| Compound | Case | Theory | Remark | Cl 2p3/2 binding energy (referenced to the vacuum level of the adsorbate-free surface, calibrated to one measured line) [eV] |
|---|---|---|---|---|
| bare m-ZrO$_2$($\bar{1}$11) surface | Cl atom (bonded to Si; Cl-Si 2.21 Å) of intact adsorbed Si2Cl6, surface coverage 0.75 nm⁻² | PBEsol ΔSCF on r2SCAN+rVV10 geometries | its lab check passed, but had no case like this; at best metastable, as a reacted form is lower | 203.32 |